* subsurface interstitial H under the Mo(111) surface, 1.9 H atoms/nm², most stable site 2.15 to 4.3 Å deep: RPBE on rescaled rev-vdW-DF2 geometries (remark: the same calculation in rev-vdW-DF2 missed its lab check on pure metals) energy relative to H on the surface 1.07 eV
* subsurface interstitial H under the ferromagnetic Co(0001) surface, most favorable subsurface site in the top 2.15 Å for the most weakly adsorbed atom at a coverage of 10.5 H atoms per nm² (5 per supercell), the rest left on the surface: BEEF-vdW on rescaled rev-vdW-DF2 geometries (remark: the same calculation in rev-vdW-DF2 missed its lab check on pure metals) energy relative to H on the surface 0.59 eV